Simulation summary

Calculations on polar orthorhombic ZrO2 (space group 29) with cation-site Al at 6.25% and compensating O vacancies on 1.56% of the O sublattice (Zr30Al2O63 SQS (one configuration), (111) film, in-plane strain +2% biaxial, single domain, long axis labelled 1, polarization axis labelled 3 with its sense taken from the fluorite parent) with r2SCAN+rVV10 (remark: the polar phase is strongly distorted; functionals disagree widely) yield a clamped-ion piezoelectric constant e33 of 0.51 C/m² and an internal-strain part of the piezoelectric constant e33 of -1.91 C/m².
With ωB97X-D3(BJ), we obtain for gaseous OsBr3⁻ (quintet, anion of: osmium tribromide) a harmonic wavenumber (mode 1 of 6 in ascending order) of 32 cm-1, a harmonic wavenumber (mode 2 of 6 in ascending order) of 33 cm-1, a harmonic wavenumber (mode 3 of 6 in ascending order) of 62 cm-1, a harmonic wavenumber (mode 4 of 6 in ascending order) of 203 cm-1, a harmonic wavenumber (mode 5 of 6 in ascending order) of 223 cm-1 and a harmonic wavenumber (mode 6 of 6 in ascending order) of 223 cm-1.
Calculations on NH/CoSi2(111) adlayer system with Si termination (supercell area of 1.12 nm²) with rev-vdW-DF2 (remark: not checked against measurements) yield a mean formation energy per adsorbate (0.9 per nm², against NH3(g) and H2(g)) of 0.29 eV.
With PBEsol on r2SCAN geometries, we obtain for slip by 1/6[11-2] on (111) in Ir in Fm-3m (beside an intrinsic fault, as in twinning) (remark: not checked against measurements) a unstable stacking fault energy (relaxed only along the normal, relative to the perfect crystal) of 970 mJ/m² and a fault energy after the whole slip (relaxed only along the normal, relative to the perfect crystal) of 365 mJ/m².
Calculations on tetragonal Cu2 La2 Mg1 in P4/mbm, no. 127 (after r2SCAN structural relaxation) with LAK yield a product ρλ of resistivity and mean free path (constant mean free path, along a) of 16.6 ×10⁻¹⁶ Ω m², a product ρλ of resistivity and mean free path (constant mean free path, along c) of 15.4 ×10⁻¹⁶ Ω m² and a product ρλ of resistivity and mean free path (constant mean free path, from the conductivity's mean over directions) of 16.2 ×10⁻¹⁶ Ω m².
Calculations on the band of the N-H stretch of hydrogen-bonded NH bonded to two Si (one mode per cell) on amorphous Si3N4 with 4.3 F and 4.3 NH per nm² (1.2 nm² surface cell) with DFT (PBEsol) (remark: such values missed their lab check in r2SCAN+rVV10; one small patch, and a learned potential made the glass) yield a harmonic wavenumber of 3415 cm-1.
With DD-RSH-CAM, we obtain for Co_{i} in germanium (Ge) (remark: this charge state isn't settled) a distance from the Co atom to its nearest neighbour, Ge (charge +1) of 2.48 Å.
Calculations on conversion of the ring species cyclo[CH(O)CH2CHCHCHCH2CH2CH]* to cyclo[CH(O)CH2CHCHCHCHCH2CH]* with release of H* onto Cu(111) with optB88-vdW//rev-vdW-DF2 (remark: the same calculation in rev-vdW-DF2 missed its lab check) yield an activation barrier from the adsorbed reactant of 0.76 eV.
Calculations on Cu_{i} in monoclinic zirconium oxide in P21/c, no. 14 (in the lowest-energy configuration along its migration path) with r2SCAN meta-GGA (remark: not checked against measurements) yield a relaxation volume (charge +1, Fermi level at the valence band top) of 5.8 Å³ and a relaxation volume (charge +1, Fermi level at the conduction band bottom) of 6.0 Å³.
With rev-vdW-DF2//r2SCAN+rVV10, we obtain for the etch step *TiCl3 + *Cl → TiCl4(g) (the Ti is an adatom, and takes Cl from the terrace) on Ti(0001) with 5.1 Cl/nm² on the terrace (1.19 nm² supercell) (remark: not checked against measurements; its electronic state is in doubt; r2SCAN+rVV10's magnetism here may be an artefact) a reaction energy (to the separated products) of 5.36 eV, a reaction energy (to the adsorbed products, before desorption) of 0.28 eV and a desorption energy of the gaseous product of 5.08 eV.
Calculations on the reaction MoOCl4 → MoOCl3* + Cl* on clean (010) surface of orthorhombic NiSi (Pnma, b < a and b < c) (surface cell area 1.13 nm²) with optB88-vdW//r2SCAN+rVV10 (remark: not checked against measurements; a structure isn't fully relaxed; the slab has a lower form) yield a reaction energy (from the separated reactants to the adsorbed products, with the surface annealed) of -4.19 eV.
Calculations on the reaction Ru(EtCp)(dmpd)* → Ru(CH3C(CH)CHC(CH2)CH3)(EtCp)* + H* on Ru(10-15) (dmpd: 2,4-dimethylpentadienyl) with harmonic transition-state theory on r2SCAN+rVV10//rev-vdW-DF2 (remark: the same calculation in rev-vdW-DF2 missed its lab check on barriers) yield a log10 of the forward rate constant in s⁻¹ (200 °C) of 10.2, a log10 of the forward rate constant in s⁻¹ (300 °C) of 10.7, a log10 of the forward rate constant in s⁻¹ (400 °C) of 11.1, a log10 of the backward rate constant in s⁻¹ (300 °C, per site at unit coverages) of -4.4 and a log10 of the reaction probability per collision from the gas (300 °C) of 0.0.
With r2SCAN meta-GGA, we obtain for Be_{Al} in alpha-aluminium oxide in R-3c, no. 167 (charge -1, atom: Al with 6 O at 1.87 to 1.95 Å, 3.1 Å from the defect) a Bader charge of Al (ground state) of 2.52 e and a change in the Bader charge of Al (from the perfect crystal) of 0.01 e.
Calculations on C on Al's site in wurtzite AlN in P63mc (charge +2, spin 1/2, about Cs symmetry, nucleus: Al with 4 N at 1.87 to 1.90 Å, 1.9 Å from the atom with the most spin) with HSE06 hybrid DFT (remark: the isotropic part lacks core polarization) yield a principal ²⁷Al hyperfine value (smallest in size) of -22.0 MHz, a principal ²⁷Al hyperfine value (middle in size) of -25.9 MHz and a principal ²⁷Al hyperfine value (largest in size) of -26.7 MHz.
With r2SCAN-D4//PBE0-D3(BJ), we obtain for the gas-phase reaction InHCl2 → InHCl + Cl (remark: not checked against measurements) a bond dissociation enthalpy at 298 K of 378.2 kJ/mol.
With r2SCAN+rVV10, we obtain for the reaction Si2H6(g) → SiH3* + SiH3* (dissociative adsorption) at two neighbouring rebonded atoms at a step's foot (bare Ge and bare Ge) on otherwise hydrogen-terminated Si(001) 2x1 surface with rebonded SB-type steps (4.73 nm² supercell) a length of the new Si-Ge bond in the product (shorter of two) of 2.38 Å and a length of the new Si-Ge bond in the product (longer of two) of 2.39 Å.
With DFT (PBEsol), we obtain for the [001]-oriented step edge on the (110) face of cubic ruthenium aluminide (RuAl) in Pm-3m, no. 221 (no reconstruction, monolayer-high) (remark: the same calculation in r2SCAN+rVV10 missed its lab check) a step formation energy per length (extrapolated to an isolated step from terraces 6.3 to 14.7 Å wide) of -111.5 meV/Å.
Calculations on the cleavage of the Ge–O bond by H3PO4 in water for the Ge(OH)3-OSiH3 cluster model of oxidized SiGe (associative pathway, 3 additional explicit waters, etchant concentration 1 mol/L) with ωB97M-V/C-PCM//B3LYP-D4 (remark: this method missed its lab check) yield a Gibbs energy barrier at 25 °C (largest rise from the reactants or any minimum reached first) of 39.1 kJ/mol and a log10 of the Eyring rate per bond in s⁻¹ (25 °C, 1 mol/L of etchant) of 6.0.
Calculations on the second TS of Si-N bond scission by the HF2⁻ ion in aqueous solution (SiF3-N(SiH3)2 cluster model of silicon nitride) (3 further explicit waters, etchant at 1 mol/L, associative path; at this point: Si-F forms and H transfer) with ωB97M-V/SMD//B3LYP-D4 yield a Si-N Wiberg bond order (bond to the leaving group) of 0.65, an intrinsic atomic orbital charge on the central Si of 1.96 e, an intrinsic atomic orbital charge on the leaving N of -1.34 e and a Si-F Wiberg bond order (forming bond) of 0.18.
Calculations on orthorhombic In2 Pt1 Sr1 in Cmcm, no. 63 (DFT-r2SCAN optimised structure, a0 < c0 < b0) with r2SCAN + spin-orbit coupling yield a product ρλ of resistivity and mean free path (constant mean free path, along a) of 18.8 ×10⁻¹⁶ Ω m², a product ρλ of resistivity and mean free path (constant mean free path, along b) of 28.3 ×10⁻¹⁶ Ω m², a product ρλ of resistivity and mean free path (constant mean free path, along c) of 17.1 ×10⁻¹⁶ Ω m² and a product ρλ of resistivity and mean free path (constant mean free path, from the conductivity's mean over directions) of 20.4 ×10⁻¹⁶ Ω m².
With r2SCAN ΔSCF on r2SCAN+rVV10 geometries, we obtain for an F atom (in F4S; bonded to S; F-S 1.55 Å; one of 2 alike) of reacted SF6 (split into F4S (on Co) and 2 × F (on Co)) on Co(0001) (clean surface) (coverage = 1.19/nm2) (remark: not checked against measurements; other products may be lower; a charge-transfer final state, so the main line may lie higher) a core-level F 1s binding-energy shift (relative to F bonded to S in gaseous SF6, after adding the adsorbate-free surface's work function) of -2.62 eV and a final-state (screening) part of the F 1s shift (relative to F bonded to S in gaseous SF6, after adding the adsorbate-free surface's work function) of -3.60 eV.
With r2SCAN meta-GGA, we obtain for an N vacancy near the interface of pseudomorphic Al0.25Ga0.75N on GaN(0001) (3.6 Å into the GaN from interface 2, the N face, (000-1), of GaN against Al0.25Ga0.75N, at a site bonded to 4 Ga, Fermi level at the VBM of GaN, against N2 molecules) (remark: one site in one model; not checked against measurements) a formation energy (charge +3) of 2.01 eV, a formation energy (charge +2) of 1.95 eV, a formation energy (charge +1) of 1.84 eV, a formation energy (charge 0) of 4.25 eV and a formation energy (charge -1) of 6.82 eV.
With PBE0-D3(BJ)//ωB97X-D3(BJ), we obtain for the gas-phase dissociative ionization e⁻ + Cu(OH)(Me-amd) → Cu(OH)⁺ + Me-amd + 2 e⁻ (Me-amd: N,N'-dimethylacetamidinato) (remark: not checked against measurements) a thermochemical threshold energy at 0 K of 11.91 eV.
With r2SCAN meta-GGA, we obtain for an H atom (neighbours In at 1.81 Å (which has 5 O), Zn at 1.81 Å (4 O); nearest O at 2.63 and 2.86 Å) at an O vacancy holding one H (charge 0; as H on metal; the missing O was bonded to 1 In, 1 Ga and 1 Zn; nearest metals Zn at 1.7 Å, In at 2.0 Å, Ga at 2.4 Å, Ga at 3.4 Å and Ga at 3.6 Å) in a-InGaZnO4 model prepared by cooling at 3 K/ps (remark: a learned potential made the glass; this form is never the stable one in HSE06) a net s spin on the atom (in its PAW sphere) of 0.002 electrons.